compound & space group & functional & result \\
\hline
Cd2Sn2PAs3 & C2 & PET-OMat-S+D3(BJ) (machine-learned potential) & volume 28 Å³ per atom \\
InGa5N5Sb & P3m1 & vdW-DF3-opt1 & calculated band gap 0.0 eV \\
AlGaSSe2 & Cc & vdW-DF3-opt2 & calculated band gap 1.9 eV \\
InAlWO6 & P-31c & DFT-PBEsol & elastic Debye temperature 511.6 K \\